Computed values

| Formula | Symmetry | Case | lab value | Functional | Remark | Result |
|---|---|---|---|---|---|---|
| CaRhNiGe2 | I-4m2, No. 119 | lattice fixed to that of CaRhNiSi2 | - | HSE06 | - | near-Fermi-level density of states (DOS, window half-width ≈ 0.2 eV) 0.436 states/eV per atom |
| ordered Sr0.8Ba0.2S | I4/mmm, No. 139 | - | - | LDA | - | calculated minimum direct band gap 2.192 eV |
| Ta4Mo3 | I4/mmm, No. 139 | - | - | PBEsol | - | a-axis lattice constant 3.204 Å; lattice parameter c 22.47 Å; calculated density 14.56 g cm⁻³; average distance from each atom to its closest neighbor 2.755 Å |
| Al2BP3 | P3m1 | - | - | r²SCAN | - | min. optical phonon freq. at Γ (imag. as negative) 100.6 1/cm; isotropic average of the lattice thermal conductivity tensor at 300 K 30.39 W/m-K; lattice thermal conductivity perpendicular to the c axis at 300 K 28.84 W/m-K; κph ∥ c at 300 K 33.48 W/m-K; average κL at 300 K (isotopically pure) 30.51 W/m-K |
| SrSnHgO2Br2 | Cm, No. 8 | - | - | PBEsol | - | min. optical phonon freq. at Γ (imag. as negative) 56.74 1/cm; relative permittivity εr (electronic contribution, averaged over directions) 5.278; direction-averaged n(0) 2.297 |
| ScPt2Al3 | P6/mmm, No. 191 | lattice fixed to that of YPt2Al3 | - | PBEsol | - | min. optical phonon freq. at Γ (imag. as negative) 17.79 1/cm |
| MnPb2 | I4/mcm | - | - | PET-OMat-S (machine-learned potential) | not the ground state | atomic volume 24.0 Å^3/atom |
| MnCu4In | F-43m, No. 216 | - | - | PBEsol+DMFT | - | largest persistent d-electron local moment in the paramagnet 3.732 μB; maximum instantaneous local moment of a d shell 3.830 μB |
| Sr6Se3TeS2 | C2/m, No. 12 | - | - | r²SCAN | doubtful | CBM effective mass 0.40 m_0 |
| ordered Ba0.5Sr0.5Au2 | Immm, No. 71 | - | - | HSE12s | - | atomic volume 27.6 Å^3/atom |
| WCo3Al2 | P4/mmm, No. 123 | - | - | EAM (force field) | doubtful: it relaxed to a cell whose proportions differ from the given one's by over 8%; without LO-TO splitting | top zone-centre optical mode 291 1/cm |
| Ru | Fm-3m, No. 225 | - | Ru (A3, P63/mmc): Debye temperature 580 K | PET-OMAD-S (machine-learned potential) | - | Debye temperature (elastic) 561.8 K |